Computed values

1. CuInAl (P4/nmm, No. 129): r2SCAN ω_p 7.52 eV, Fermi-surface rms average of v_F 11.6 ×10⁵ m/s, product of resistivity and mean free path 10.6 ×10⁻¹⁶ Ω m², smallest intraband plasma frequency 6.87 eV, maximum Drude plasma frequency 7.82 eV, product of resistivity and electron mean free path along the most favourable axis 9.91 ×10⁻¹⁶ Ω m²
2. Al2PuAmO6 (I-42m): r2SCAN+U ρλ along the worst axis 155 ×10⁻¹⁶ Ω m², transport spin polarization P_t 100 %
3. CaTiTaIr2 (I-4m2, No. 119): r2SCAN density of electronic states at ε_F 0.61 per eV per atom
4. Rb7Au5O2 (Immm, No. 71): r2SCAN bandgap (r2SCAN, SOC not included) 0.83 eV
5. AgSiF5 (C2/c, No. 15): r2SCAN computed band-gap energy 3.70 eV
6. Ti3InCN (P-3m1, No. 164): r2SCAN ε″ (interband, 0.5 eV) 68, ε″ (interband, 0.75 eV) 44, ε″ (interband, 1 eV) 37, ε″ (interband, 1.25 eV) 30, ε″ (interband, 1.5 eV) 24, ε″ (interband, 2 eV) 21
7. Bi5Nb3O15 (Pnc2, No. 30): r2SCAN+rVV10 intralayer electron effective mass 0.58 mₑ, m*_DOS (electrons) 1.6 mₑ, effective density of states for electrons at room temperature 4.9e+19 cm^-3, energy difference between the first and second conduction bands 0.00 eV, m_h 6.8 mₑ, hole effective mass parallel to the layers 4.6 mₑ
8. La2Fe2B2C (C2/m): r2SCAN (remark: With all its spins parallel, the crystal lies 23 meV per spin above this order in r2SCAN, which is far less than in the model. So its spins don't follow the model, and none of these values can be relied on) mean local plus induced spin moment per Fe atom 0.89 μB
9. RhTi6N4 (Cmcm, No. 63): HSE06 computed band-gap energy 0.00 eV
10. PdSi3As2 (P1, No. 1): r2SCAN elastic constant C11 148 GPa, elastic constant C12 63.6 GPa, elastic constant C13 83.1 GPa, elastic constant C22 204 GPa, elastic constant C23 51.4 GPa, elastic constant C33 173 GPa
11. Ni7Ge8 (P2/m, No. 10): r2SCAN ω_p 4.18 eV, Fermi-surface rms average of v_F 5.38 ×10⁵ m/s, product of resistivity and mean free path 16.0 ×10⁻¹⁶ Ω m², smallest intraband plasma frequency 2.43 eV, maximum Drude plasma frequency 5.59 eV, product of resistivity and electron mean free path along the most favourable axis 9.51 ×10⁻¹⁶ Ω m²
12. TiNb2P (Cmcm): r2SCAN L* (CIELAB colour) 79, redness (a*) -1, CIELAB b* 3, chroma in the CIE L*a*b* colour space 3